DFT (r2SCAN) gives monoclinic Mn2Au8Ga in C2/m a density of states at the Fermi energy including spin-orbit interaction of 0.29 per eV per atom. DFT (r2SCAN) predicts that InGa2Al in Pmmm has a C44 of 18.7 GPa, a C55 of 17.1 GPa and a C66 of 7.0 GPa. DFT (r2SCAN) gives tetragonal PdAg2Au in I4/mmm a bulk resistivity times mean free path along the axis where the product is largest of 11.2 ×10⁻¹⁶ Ω m². DFT (r2SCAN) gives hexagonal Zr2Mn4P3 in P-62m an average Bader volume of Zr of 13.3 Å3, an average Bader volume of Mn of 11.5 Å3 and an average Bader volume of P of 17.6 Å3. DFT (r2SCAN) gives BiGa2AlS6 in C2/c an effective electron mass in the b direction of 0.34 m0, an effective electron mass at 5° to the c direction of 0.36 m0 and a CB effective mass me* at 5° from the a* direction of 3.1 m0. DFT (r2SCAN) predicts that CoRuAl2 in Fm-3m has a Bader partial charge averaged over Co sites of -1.22 e, a Bader partial charge averaged over Ru sites of -2.85 e and a Bader partial charge averaged over Al sites of 2.04 e. r2SCAN+rVV10 gives monoclinic KCuBr2F in P21/m an electron density-of-states effective mass of 4.3 m0, an effective conduction band density of states (300 K) of 2.2e+20 per cm³, an E(next same-spin CB) − E(lowest CB) of 0.03 eV, an effective mass (holes) of 3.0 m0, a hole DOS mass mdh of 4.8 m0 and a NV (300 K) of 2.6e+20 per cm³. hybrid DFT (HSE06) predicts that BaScHS2 in P4/mmm has a calculated smallest valence-to-conduction band separation at the same k-point of 2.76 eV and a calculated electronic band gap Eg with SOC included of 2.34 eV.